| compound | case | method | remark | result |
|---|---|---|---|---|
| single Al_N substitutional defect in the first atomic layer of TiN(100) | Al relaxes off the site | rev-vdW-DF2 | this method missed its lab check on pure metals | ΔE_sub for Al replacing N, bulk Al and gas-phase NH3 − 3/2 H2 references 2.86 eV |
| substitutional Ti on one Al site 2.9 Å below the Al-terminated NiAl(100) surface | - | r²SCAN+rVV10 on rescaled rev-vdW-DF2 geometries | the same calculation in rev-vdW-DF2 missed its lab check on pure metals; the clean slab may be magnetic | substitutional formation energy E_form (Ti supplied by solid titanium, Al removed to solid aluminum) 0.43 eV |